Simulation summary

Q: What does r2SCAN give for GaN:O (P6₃mc) with [O] = 9.2×10²⁰ cm⁻³ (2.08% of N sites) (periodic charge-neutral doping, pristine r2SCAN lattice constants, SOC not included) (remark: the same calculation in HSE06 missed its lab check)?
A: The calculated change in the band gap on doping (between the host-like band edges) is -0.092 eV.

Q: What does r²SCAN+rVV10 give for initially clean Si(111)-(2×2) adatom–rest-atom surface after adsorption of 1.3 H atoms per nm² (A = 1.53 nm² per surface cell) (remark: this method missed its lab check on level shifts)?
A: The highest occupied level of the slab (relative to vacuum) is -4.59 eV and the lowest unoccupied level of the slab (relative to vacuum) is -4.35 eV.

Task: estimate the ωB97M(2) with measured sublimation enthalpies result for the reaction MoO2(acac)2(g) + 1/3 (CH3)2NNH2(g) → Mo(s) + 1/3 CH3NCH2(g) + 11/3 CH3CHO(g) + 1/3 HCN(g) + 7/3 CO(g) (acac: acetylacetonate) (remark: the same calculation in ωB97M-V missed its lab check).
Answer: reaction enthalpy at 298 K 4.48 eV

Q: What does HSE06 on r²SCAN geometries give for an O atom (bonded to 3 In and 1 Ga; 3.72 Å from the defect) at interstitial H (charge -1; as a hydroxyl; nearest metals In at 2.5 Å, In at 2.7 Å, In at 2.7 Å, In at 2.7 Å and In at 2.8 Å) in amorphous In-Ga oxide (In:Ga = 3:1) (remark: such values missed their lab check; a learned potential made the glass; it may ionize in a larger cell; metals trap two of the electrons, and in HSE06 such forms are almost never as stable as charge +1)?
A: The quadrupole coupling C_Q of ¹⁷O is 2.52 MHz.

Task: estimate the HSE06 on r²SCAN+rVV10 geometries result for NaCl-type GaN with 12.5% Ca and 12.5% Ti substitution on the cation sublattice (zero external stress, random alloy modelled by one Ga36Ca6Ti6N48 SQS) (remark: not checked against measurements).
Answer: highest filled level relative to the wurtzite phase's (aligned at the anions) -0.23 eV and lowest empty level relative to the wurtzite phase's (aligned at the anions) 0.25 eV

Q: What does HSE06 ΔSCF on r²SCAN+rVV10 geometries give for a C atom (in C3H9Si; bonded to 3 H and Si; one of 3 alike) of the adsorbed product of the step O-H* + SiMe3(NMe2) → O-SiMe3* + HNMe2 on OH- and H-passivated Ge(100)-2×1 (one of each per dimer, OH lining one side of the row and H the other) (surface coverage 0.78 nm⁻²) (remark: its lab check passed, but had no case like this; the product may have lower forms)?
A: The core-level C 1s binding energy (from the vacuum level of the adsorbate-free surface, calibrated to one measured line) is 288.55 eV.

Task: estimate the HSE06 result for an Ag-for-La substitution (Ag_La) in hexagonal lanthana.
Answer: distance from the Ag atom to its nearest neighbour, O (charge -4) 2.86 Å and displacement of the Ag atom from the lattice site (charge -4) 0.57 Å

Q: What does PBEsol give for randomly placed Ti atoms on Si sites in TiSi2 (space group Cmcm) (6.1 per 100 lattice sites, or 9% of the Si sites)?
A: The density of states at the Fermi level is 0.40 states/(eV atom).